Compound	System	Functional	Remark	Result
clean W(110) surface	reaction [S]* + Hf(NEtMe)4 → NEtMe* + [S]Hf(NEtMe)3* (Hf(NEtMe)4 = tetrakis(ethylmethylamido)hafnium) at a full inhibitor layer of butanethiol (bound by BuSH → C4H9* + S* + ½ H2; 2.7 per nm²), in-plane cell area 1.48 nm²	rev-vdW-DF2//r2SCAN+rVV10	not checked against measurements; an unconfirmed saddle; its electronic state is in doubt	activation barrier (from the adsorbed state) 1.74 eV
Si(001)-(2×1), bare except at the reaction site	reaction SiH2* → Si* + H2(g) (elimination from an adsorbed fragment; the group's H leaves with one of its own H atoms) bridging neighbouring atoms of two dimers in one row (Si and Si), in-plane supercell area 2.36 nm²	RPBE//r2SCAN+rVV10	not checked against measurements; the reference surface relaxed to a lower form	activation barrier 1.85 eV; reverse barrier (from the adsorbed products) 0.83 eV
a-HfO$_{2}$ with a surface OH coverage of 6.7 per nm²	reaction O-H* + TiCl4 → O-TiCl3* + HCl, in-plane cell area 1.19 nm²	ωB97M-V//r2SCAN+rVV10	r2SCAN+rVV10 missed its lab check on barriers; includes a surface proton's move; one patch of a glass that a learned potential made; the adsorbed molecule has a nearly broken bond	activation barrier (from the adsorbed state) 0.99 eV
TiN (100), bare	reaction C6H6N* + H2O → aniline + OH* at a full inhibitor layer of aniline (bound by aniline → C6H6N* + ½ H2; 4.5 per nm²), in-plane cell area 1.78 nm²	r2SCAN+rVV10	this method missed its lab check on layers' densities and losses	activation barrier (from the adsorbed state) 0.16 eV; transition-state energy (relative to the separated reactants) -1.15 eV; reaction energy (from the separated reactants to the adsorbed products) -1.43 eV; reaction energy (from the separated reactants to the separated products) 0.30 eV; reaction energy (from the separated reactants to the separated products, with the surface annealed) 0.02 eV; desorption energy of the gaseous product 1.73 eV
unpassivated GaN(10$\bar{1}$0) surface	etch step COF2(g) → COF (on 1 Ga and 1 N) + F (on 1 Ga) (COF2 breaking its C-F bond), A$_{cell}$ = 0.99 nm²	r2SCAN+rVV10	not checked against measurements; a barrierless path may exist; the path starts from an adduct; the saddle covers only a later part of the step	activation barrier (from the adsorbed state) 0.41 eV; transition-state energy (relative to the separated reactants) -1.81 eV
amorphous SiO2 with 4.1 OH per nm²	reaction O-H* + (O)2SiH(NMe2)* → (O)3SiH* + HNMe2 (later ligand exchange; following O-H* + SiH(NMe2)3 → O-SiH(NMe2)2* + HNMe2 and then O-H* + O-SiH(NMe2)2* → (O)2SiH(NMe2)* + HNMe2; the grafted Si is bonded to two O of the surface), 1.45 nm² cell	rev-vdW-DF2//r2SCAN+rVV10	r2SCAN+rVV10 missed its lab check on barriers; may be largely strain; one patch of a glass that a learned potential made	activation barrier 0.55 eV; reverse barrier (from the adsorbed products) 0.39 eV; overall barrier (largest rise from any state to a later one, desorption included) 1.66 eV
OH-terminated amorphous InGaZnO$_{4}$ (6.9 OH/nm²)	reaction O-ZnEt* + H2O → O-Zn(OH)* + C2H6 (co-reactant's ligand exchange; following O-H* + ZnEt2 → O-ZnEt* + C2H6; the grafted Zn is bonded to two O of the surface), in-plane supercell area 1.16 nm²	HSE06-D3(BJ)//r2SCAN+rVV10	r2SCAN+rVV10 missed its lab check on barriers; one patch of a glass that a learned potential made; the barrier may be largely the molecule's release from another site	activation barrier (from the adsorbed state) 1.47 eV; transition-state energy (relative to the separated reactants) 0.57 eV; reverse barrier (from the adsorbed products) 1.08 eV
Ge(111) surface with each topmost Ge atom bonded to one H atom	etch step (*Ge)3GeH + H2O(g) + H2O(g) → (*Ge)3Ge(OH) + H2(g) + H2O(g) (H2O replacing H, with a second H2O as the proton's relay), A$_{cell}$ = 1.25 nm²	HSE06-D3(BJ)//r2SCAN+rVV10 with a CCSD(T) cluster correction	r2SCAN+rVV10 missed its lab check on barriers	activation barrier (from the adsorbed state) 2.08 eV; transition-state energy (relative to the separated reactants) 1.65 eV; reverse barrier (from the adsorbed products) 1.95 eV; overall barrier (largest rise from any state to a later one, desorption included) 2.08 eV
beta-Si$_{3}$N$_{4}$ (0001) surface bearing 6.0 NH$_{2}$ and 6.0 NH per nm²	etch step (*N)2(*NH)Si(NH2) + HBr(g) → (*N)2(*NH)SiBr + NH3(g) (HBr replacing NH2), 1.50 nm² slab cell	rev-vdW-DF2//r2SCAN+rVV10	r2SCAN+rVV10 missed its lab check on barriers; a higher saddle may lie on the way; the saddle covers only a later part of the step	activation barrier (from the start of the path) 1.78 eV; transition-state energy (relative to the separated reactants) 0.71 eV
clean Cu(111) surface	reaction Si2Cl6 → Si(SiCl3)Cl2* + Cl*, in-plane cell area 0.88 nm²	r2SCAN+rVV10	this method missed its lab check on barriers; a lower, reacted state exists	activation barrier (from the adsorbed state) 0.67 eV
bare Ru(0001)	reaction MoF6 → MoF5* + F* (dissociative adsorption), 1.01 nm² cell	RPBE//r2SCAN+rVV10	r2SCAN+rVV10 missed its lab check on barriers; a barrierless path may exist	activation barrier (from the adsorbed state) 0.04 eV; transition-state energy (relative to the separated reactants) 0.26 eV; reverse barrier 0.50 eV; overall barrier (largest rise from any state to a later one) 0.26 eV
amorphous MoO3 with 4.1 OH per nm² (a model of molybdenum's native oxide)	reaction O-H* + HfCpCl3 → O-HfCl3* + CpH (HfCpCl3 = trichloro(cyclopentadienyl)hafnium), 1.46 nm² cell	HSE06-D3(BJ)//r2SCAN+rVV10	r2SCAN+rVV10 missed its lab check on barriers; one patch of a glass that a learned potential made	activation barrier (from the adsorbed state) 1.38 eV; transition-state energy (relative to the separated reactants) 0.50 eV
Rh(111) clean surface	reaction SiH3* → SiH2* + H* (further dissociation; following SiH4 → SiH3* + H*; the grafted Si is bonded to three Rh of the surface), in-plane supercell area 0.99 nm²	rev-vdW-DF2//r2SCAN+rVV10	not checked against measurements; a higher saddle may lie on the way; a ligand had already left the adsorbed group, unlike in the equation; its electronic state is in doubt; r2SCAN+rVV10's magnetism here may be an artefact; the starting fragment isn't quite the equation's	activation barrier 0.37 eV; reverse barrier 0.24 eV
biaxially strained (−3.0%) clean Si(001)-(2×1)	reaction As (adatom) + Si (top layer) → As (top layer) + Si (adatom) (an adatom's exchange into the top layer), in-plane supercell area 2.22 nm²	rev-vdW-DF2//r2SCAN+rVV10	not checked against measurements; a bare dimer is flat rather than buckled in some state	activation barrier 0.94 eV; reverse barrier 0.99 eV; overall barrier (largest rise from any state to a later one) 0.94 eV
silicon-rich amorphous SiN:H containing 13 at.% hydrogen (modeled as Si$_{52}$N$_{56}$H$_{16}$)	reaction Si-Si + H2O → Si-OH + H-Si of one molecule with one Si-Si bond, at the bond site of the lowest-energy saddle point identified	r2SCAN+rVV10	barely checked against measurements; the glass is a bond-switching model; probably about 0.2 eV too low, to judge by coupled cluster on molecules	activation barrier (from the molecule's lowest state beside the bond) 0.85 eV
amorphous WO3 with 4.1 OH per nm² (a model of tungsten's native oxide)	reaction O-H* + HfCpCl3 → O-HfCl3* + CpH (HfCpCl3 = trichloro(cyclopentadienyl)hafnium), 1.46 nm² cell	rev-vdW-DF2//r2SCAN+rVV10	r2SCAN+rVV10 missed its lab check on barriers; one patch of a glass that a learned potential made	activation barrier (from the adsorbed state) 0.86 eV; transition-state energy (relative to the separated reactants) -0.14 eV